* monoclinic HfO2 with a fluorinated (001) face carrying bridging fluorine at an areal density of 7.6 nm⁻², C atom (bonded to O and 2 C) of intact adsorbed hexafluoroacetylacetone (enol), coverage 0.95 per nm²: r2SCAN on r2SCAN+rVV10 geometries (remark: one of several forms of this termination; the surface is metastable, as it has a lower form; at best metastable, as a reacted form is lower) C Bader charge (ground state) 0.59 e, Bader charge of C with the core hole (hole charge included) -0.46 e, increase in the adsorbate's Bader electron population with the core hole (an overestimate of the charge transfer) 0.21
* bare β-Ga2O3 (010) surface, C atom (bonded to 3 H and N; one of 8 alike) of intact adsorbed Hf(NMe2)4, coverage 0.73 per nm²: r2SCAN on r2SCAN+rVV10 geometries (remark: the surface is metastable, as it has a lower form; partly dissociated, with a bond stretched by over 18%; a bond of the surface opens) C Bader charge (ground state) 0.28 e, Bader charge of C with the core hole (hole charge included) -0.82 e, increase in the adsorbate's Bader electron population with the core hole (an overestimate of the charge transfer) 0.16, range of initial-state C 1s core-level shifts among like atoms (max − min) 0.88 eV
* bare β-Si3N4 (0001) surface, C atom (bonded to 3 H and C; 1.9 Å above the adsorbate-free surface's top heavy atom; one of 2 alike) of intact adsorbed SiH3(NiPr2), coverage 0.67 per nm²: r2SCAN on r2SCAN+rVV10 geometries (remark: the surface is metastable, as it has a lower form; at best metastable, as a reacted form is lower) C Bader charge (ground state) -0.13 e, Bader charge of C with the core hole (hole charge included) -1.18 e, increase in the adsorbate's Bader electron population with the core hole (an overestimate of the charge transfer) 0.17, range of initial-state C 1s core-level shifts among like atoms (max − min) 0.06 eV
* amorphous Al2O3 surface with OH at an areal density of 7.2 nm⁻², C atom (bonded to 3 H and C; one of 2 alike) of intact adsorbed Hf(MeCp)2Me(OMe), coverage 0.45 per nm²: r2SCAN on r2SCAN+rVV10 geometries (remark: one small patch, and a learned potential made the glass; the surface is metastable, as it has a lower form; a bond of the surface opens) C Bader charge (ground state) 0.04 e, Bader charge of C with the core hole (hole charge included) -1.12 e, increase in the adsorbate's Bader electron population with the core hole (an overestimate of the charge transfer) 0.07, range of initial-state C 1s core-level shifts among like atoms (max − min) 0.21 eV
* bare TiN(100), C atom (in C4H10O3P; bonded to 2 H, C and P) of reacted BuPO3H2 (split into C4H10O3P (on Ti) and H (on Ti)), coverage 0.56 per nm²: r2SCAN on r2SCAN+rVV10 geometries (remark: other products may be lower; the hole is probably overscreened in this small cell; a charge-transfer final state, so the main line may lie higher) Bader charge of C with the core hole (hole charge included) -1.39 e, increase in the adsorbate's Bader electron population with the core hole (an overestimate of the charge transfer) 0.40